Simulation summary

crystal	case	theory	remark	result
H/Si(110) at a coverage of one H on every top-layer Si atom	etch step (*Si)Si(OH)3 + H2O2(g) → *Si(OH) + Si(OH)4(g) (H2O2 breaking the last Si-Si back bond; once the site has reacted with 2 H2O), 1.25 nm² cell	RPBE//r²SCAN+rVV10	r2SCAN+rVV10 missed its lab check on barriers; a lower path may exist; may include the relief of strain in an etched pit	reverse barrier (from the adsorbed products) 8.22 eV
α-cristobalite SiO2(101) with 4.9 single silanols per nm²	reaction O-SiH(NMe2)2* + O3 → O-SiH(NMe2)(NMeCH2-OOOH)* (oxidant's insertion; following O-H* + SiH(NMe2)3 → O-SiH(NMe2)2* + HNMe2; the grafted Si is bonded to one O of the surface), 1.63 nm² cell	HSE06-D3(BJ)//r²SCAN+rVV10	not checked against measurements; a higher saddle may lie on the way; one determinant describes ozone poorly; the saddle covers only a later part of the step; the saddle covers only part of the step; the saddle may be that of another motion	reverse barrier 0.99 eV
Ge(110), with one F on each top Ge atom	etch step (*Ge)GeF3 + Br(g) → *Ge• + GeBrF3(g) (Br• breaking the last Ge-Ge back bond; once the site has reacted with 2 F2), 1.36 nm² cell	r²SCAN+rVV10	this method missed its lab check on barriers; other bonds change too; semilocal DFT tends to lower or remove radicals' barriers	reverse barrier (from the adsorbed products) 2.17 eV; overall barrier (largest rise from any state to a later one, desorption included) 0.64 eV